Compound; Symmetry; Method; Remark; Result
BiI₆Na₂Tl; R3, #146; r2SCAN+rVV10; -; formation energy -0.91 eV/atom
Ba₂BiO₆Y; R-3, #148; r2SCAN; -; "field gradient Vzz (Ba) 3.39 ×10²¹ V/m²; field gradient's asymmetry (Ba) 0.00; quadrupole coupling size (Ba) 19.3 MHz; highest NQR line (Ba) 9.67 MHz; field gradient Vzz (Y) 1.07 ×10²¹ V/m²; field gradient's asymmetry (Y) 0.00"
BrCl₂O₂Rb₇; Imm2, #44; r2SCAN+rVV10; -; "mean Bader charge (Rb) 0.80 e; mean Bader charge (O) -1.51 e; mean Bader charge (Br) -0.84 e; mean Bader charge (Cl) -0.86 e"
AlIr₂Zr₂; Immm, #71; r2SCAN; -; "shear modulus 53.1 GPa; Young's modulus 145 GPa; Poisson ratio 0.37; density 10.9 g/cm³; hydrostatic bulk modulus 184 GPa; universal anisotropy index 1.2"
CsNbS₄; C2/c, #15; HSE06; -; "calculated least direct gap 1.71 eV; calculated band gap with spin-orbit coupling 1.68 eV"
AgB₂O₆P; C2/c, #15; r2SCAN+rVV10; -; "energy above hull 105 meV/atom; cohesive energy 5.75 eV/atom; density 3.83 g/cm³"
Ag₅Br₈Cu; I-4, #82; r2SCAN+rVV10; -; formation energy -0.38 eV/atom
AgNd₃Se₇Si; P6₃, #173; HSE06; 4f levels left out; calculated band gap 2.16 eV
Ga₂NbNi₉; P4/mmm, #123; r2SCAN; -; "interband ε2 (3 eV) 16; interband ε2 (5 eV) 7.3"
B₄Co₂V; Immm, #71; r2SCAN; -; "quadrupole coupling size (Co) 12.8 MHz; highest NQR line (Co) 2.70 MHz"
NbSiAs; P4/nmm; r2SCAN; -; "electrons per atom (filled shells, Nb 4d) 4.4; band centre from the Fermi level (filled shells, Nb 4d) -3.08 eV; electrons per atom (filled shells, Si 3p) 2.7; electrons per atom (filled shells, As 4s) 1.6; band centre from the Fermi level (filled shells, As 4s) -11.47 eV; electrons per atom (filled shells, As 4p) 3.4"
AgMnIn4S8; R3m; r2SCAN; -; "electrons per atom (filled shells, In 5p) 1.5; electrons per atom (filled shells, S 3p) 4.7; band centre from the Fermi level (filled shells, S 3p) -3.14 eV"
C₂CuTi₄; Cmcm, #63; r2SCAN; -; "electrons per atom (filled shells, Ti 3d) 2.8; band centre from the Fermi level (filled shells, Ti 3d) -2.05 eV; electrons per atom (filled shells, Cu 3d) 9.6; band centre from the Fermi level (filled shells, Cu 3d) -3.63 eV; electrons per atom (filled shells, C 2p) 3.4; band centre from the Fermi level (filled shells, C 2p) -3.16 eV"
Au₂Ga₂Ni₃; R-3m, #166; r2SCAN; -; "permittivity at 633 nm (ε1) -7.1; permittivity at 633 nm (ε2) 13"
C₂₆H₃₄Br₂N₂; P-1, #2; r2SCAN+rVV10; -; volume 9.0 Å³/atom
AsBiCa₄O; I4mm, #107; r2SCAN; -; "shear modulus 37.4 GPa; Young's modulus 90.2 GPa; Poisson ratio 0.21; density 4.39 g/cm³; hydrostatic bulk modulus 50.8 GPa; universal anisotropy index 0.09"